First-principles data

Within r²SCAN+rVV10, Y2ZnAs2Se (R-3m) is found to have a magnetic moment of 0.00 Bohr magnetons per atom.
Within r²SCAN, YCu4Al (F-43m) is found to have a volume of 14.7 A^3/atom.
VLa2Te5 (P2_1/m) was studied in r²SCAN+rVV10, where its volume equals 30.9 A^3/atom.
Within r²SCAN, ScLaSr3N4 (Cm) is found to have a computed band gap Eg of 0.25 eV.
Within r²SCAN+rVV10, Mo5P3 (Pm) is found to have a volume of 14.3 A^3/atom.
Within r²SCAN+rVV10, BiOSe2 (P-1) (spin-restricted) is found to have a volumetric mass density of 6.95 g/cm³ and a cohesive energy of 3.35 eV/atom.
Rh3AlO6 (R3) was studied in r²SCAN, where its formation energy per atom equals -1.47 eV/atom.
AlLaO3 (C2/m) was studied in r²SCAN, where its volumetric mass density equals 3.78 g/cm³ and its cohesive energy equals 6.59 eV/atom. Experimentally, AlLaO3 (rhombohedral perovskite, R-3c) has a density of 6.51 g/cm³.
Within r²SCAN, Ca2Fe3IrSi4 (P1) is found to have a maximum atomic magnetic moment μ_max of 2.36 μ_B, a Js of 0.00 T, a Fermi-level spin polarization magnitude of 0.00 % and an energy gain of the FM state over the most stable alternative spin configuration of -58 meV per magnetic atom.
Within r²SCAN, layered hexagonal AlN is found to have a volumetric mass density of 3.50 g/cm³, a ΔE vs. competing phases of 113 meV atom⁻¹ and a cohesive energy of 5.71 eV/atom. Experimentally, AlN (P63mc) has a cohesive energy of 5.76 eV per atom (heats of formation). Experimentally, AlN (phase not stated) has a density of 3.26 g/cm³ (298 K, hexagonal).
Hf4NiB (C2/m) was studied in r²SCAN, where its volumetric mass density equals 12.69 g/cm³, its ΔE vs. competing phases equals 33 meV atom⁻¹, its cohesive energy equals 6.45 eV/atom and its density of states at the Fermi level equals 0.66 per eV per atom.
Y8MnFe4Sc2GaO24 (P21/c) was studied in HSE, where its computed band gap Eg equals 2.37 eV.
Au2Ir2Te5 (Pm) was studied in r²SCAN+rVV10, where its formation energy per atom equals -0.22 eV/atom.
Within r²SCAN+U, Fe9F31 (R3) is found to have a formation energy per atom of -2.33 eV/atom.
ZnGe2P2 (C2) was studied in r²SCAN+rVV10, where its formation energy per atom equals -0.22 eV/atom.
Within r²SCAN, Tc4HfC5 (P6_3/mmc) is found to have a formation energy per atom of -0.02 eV/atom.
WNbGaS5 (P6_3mc) was studied in r²SCAN+rVV10, where its formation energy per atom equals -0.93 eV/atom.
a (211)-oriented Ni2NbZr3 surface (Fd-3m) (spin-restricted) was studied in r²SCAN, where its surface energy per unit area equals 2.10 J m-2.
Within HSEsol, LiCuTe (F-43m) is found to have a computed band gap Eg of 2.16 eV.
Mo3Fe7O18 (P4_2/mcm) was studied in r²SCAN+U (remark: the magnetic order is undecided), where its maximum atomic magnetic moment μ_max equals 3.93 μ_B, its Js equals 0.14 T and its energy gain of the FM state over the most stable alternative spin configuration equals -200 meV per magnetic atom.
Within r²SCAN, W2CuSn (P21/m) is found to have a computed band gap Eg of 0.00 eV.
Ag4CdFe2SnO8 (C2/m) was studied in r²SCAN, where its E(lowest collinear) − E(spin spiral) equals 2.0 meV per magnetic atom, its spin-spiral rotation angle per unit length equals 281 ° per nm, its real-space periodicity of the spiral magnetic order equals 13 angstrom and its departure from collinearity between the closest mutually rotated neighbouring moments in the spiral equals 88 degrees.
Ni3IrO5 (P-1) was studied in r²SCAN+U (remark: the magnetic order is undecided), where its magnetic moment equals 0.00 Bohr magnetons per atom.
Within r²SCAN, MnFe3Al8 (P42/mnm) is found to have a maximum atomic magnetic moment μ_max of 2.40 μ_B, a Js of 0.00 T, a Fermi-level spin polarization magnitude of 0.00 % and an energy gain of the FM state over the most stable alternative spin configuration of -14 meV per magnetic atom.